| formula | symmetry | system | theory | lowest optical phonon at the zone centre (negative if imaginary) [cm⁻¹] |
|---|---|---|---|---|
| tetragonal PbTiO3 | - | (100) biaxial strain, ε = -0.75% | DFT (PBEsol) | 84.03 |
| tetragonal CdZn2Te3 | I-4m2, tetragonal | - | DFT (PBEsol) | 32.01 |
| orthorhombic KCuO2 | Cmcm, orthorhombic | - | DFT (PBEsol) | 89.06 |
| monoclinic Pt2Ni2GeSi3 | Pm, monoclinic | - | PET-OMat-S (machine-learned potential) | 82.78 |